[r²SCAN+rVV10] wurtzite Al0.67Sc0.33N (0001) film on a Pt(111) bottom contact and under a Pd(111) top contact, electrodes shorted, 8 cation planes thick, ordered alloy with zigzag chains of the rarer cation, fcc Pt and fcc Pd strained to fit the film, abrupt single-domain model, polarized away from the top interface, at the interface that the polarization points away from (remark: not checked against measurements): areal density of contacts from the film's Al to the electrode's Pd = 21.7 per nm², shortest length of contacts from the film's Al to the electrode's Pd = 2.97 Å, mean length of contacts from the film's Al to the electrode's Pd = 3.00 Å